## PtPdCoNi (Imma)
r2SCAN results
density of states within about 0.4 eV of the Fermi level: 0.874 states/eV per atom
spin polarisation near the Fermi level: -68.92 %
highest zone-centre vibration of the computed cell: 264.7 cm⁻¹
largest spin moment on one atom: 2.258 μB

## open-framework Si (Si24) (Cmcm)
PBEsol results
lowest optical phonon at the zone centre (negative if imaginary): 54.58 cm⁻¹

## zinc-blende AlP (F-43m), -0.5% biaxial strain in the (110) plane
r2SCAN results
density: 2.365 g/cm³
mean distance to the nearest neighbour: 2.361 Å
shortest distance from Al to its first shell of neighbours: 2.361 Å
longest distance from Al to its first shell of neighbours: 2.367 Å
strain normal to the (110) plane: 0.304 %
lab value: unstrained AlP (cubic, F-43m): density = 2.4 g/cm³ (300 K)

## NiZn8 (I4/mmm)
PBEsol results
remark: without LO-TO splitting
top optical phonon: 194 cm⁻¹

## hexagonal VZrHfN3 (No. 187)
PET-MAD-S 1.6 (machine-learned potential) results
bulk modulus: 267 GPa

## monoclinic Al2Ni2Co4NbTi3 (No. 8)
vdW-DF-cx results
density of states within about 0.4 eV of the Fermi level: 0.858 states/eV per atom

## purple plague (Al2Au), biaxially strained by -1.5% in the (111) plane, cell otherwise fixed
HSE06 results
lowest optical phonon at the zone centre (negative if imaginary): 241.5 cm⁻¹

## SiGe3O8 (P-4), +1.2% biaxial strain in the (001) plane
r²SCAN50 results
calculated band gap: 10.08 eV

## PtTe2 (P-3m1), +0.75% shear strain between [1-100] and [11-20]
PBEsol results
density of states within about 0.2 eV of the Fermi level: 0.418 states/eV per atom
mean Fermi velocity: 5.802 10⁵ m/s
energy relative to the unstrained cell: 0.246 meV/atom
shear stress: 0.422 GPa

## monoclinic Li2SiO3 (No. 9)
PBEsol results
shear modulus (Hill average): 45.72 GPa
Young's modulus (Hill average): 113.6 GPa
Poisson's ratio (Hill average): 0.242
longitudinal speed of sound in a polycrystal: 7.282 km/s
transverse speed of sound in a polycrystal: 4.246 km/s

## rhombohedral HgMg6S6Se (No. 160)
r²SCAN+rVV10 results
mean electron mass: 0.28 electron masses

## cubic N2H8AtCl (No. 216), under 6 GPa pressure
PET-MAD-S 1.6 (machine-learned potential) results
volume: 9.9 Å³ per atom

## monoclinic BiSrF5 (No. 15)
PBEsol results
volume: 14.3 Å³ per atom

## hexagonal HfTe2 (No. 186), +1% isotropic strain within the (0001) plane
rVV10 results
density of states within about 0.2 eV of the Fermi level: 0.259 states/eV per atom
energy relative to the unstrained cell: 1.640 meV/atom
mean in-plane stress, positive in tension: 0.793 GPa

## orthorhombic SnSr2O4 (No. 64)
PBEsol results
energy of formation: -2.51 eV per atom

## orthorhombic SnZnLa2 (No. 25)
r²SCAN+rVV10 results
energy of formation: -0.61 eV per atom